At the r²SCAN+U level, PdTiO₂ in No. 11 shows a formation energy of -2.4 eV/atom.

At the r2SCAN meta-GGA level, Ti₁₁B₁₈C₂ in No. 166 shows a formation energy of -1.1 eV/atom.

According to r2SCAN meta-GGA, ordered Ba₀.₅Ca₀.₅S in No. 141 has a formation energy of -2.4 eV/atom.

According to r²SCAN+rVV10, Cu2HgBeO5 in Cmcm has a formation energy of -0.9 eV/atom.

According to r2SCAN meta-GGA, Be₂GeON₂ in No. 119 has a formation energy of -1.5 eV/atom.

At the r2SCAN meta-GGA level, KNaTc₂O₆ in No. 123 shows a formation energy of -1.8 eV/atom.

According to r²SCAN+U, Mn₂O₃(OH) in No. 6 has a formation energy of -1.7 eV/atom.

At the r2SCAN meta-GGA level, BaMgMoO₅ in No. 194 shows a formation energy of -2.5 eV/atom.

At the HSE06 hybrid DFT level, Ag₂Se in No. 84 (no spin) shows a formation energy of -0.2 eV/atom. When Ag2Se (P212121) is measured, the formation enthalpy is -9 kcal/mol, or -0.13 eV/atom (298 K).

At the r2SCAN meta-GGA level, ZrB8 in Cm shows a formation energy of -0.3 eV/atom.

According to r2SCAN meta-GGA, ZnMoN₂ in No. 187 has a formation energy of -0.3 eV/atom.

According to r²SCAN+rVV10, PtAlCrSe₄ in No. 11 has a formation energy of -0.6 eV/atom.

According to r²SCAN+U, CsFeO₂ in No. 138 has a formation energy of -1.7 eV/atom.

At the r²SCAN+U level, BaNi2TiO6 in Cm shows a formation energy of -2.2 eV/atom.

At the r2SCAN meta-GGA level, LiBeSc5V2N8 in P2/m shows a formation energy of -1.7 eV/atom.

According to r2SCAN meta-GGA, Mn₇W₂N₉ in No. 4 has a formation energy of -0.6 eV/atom.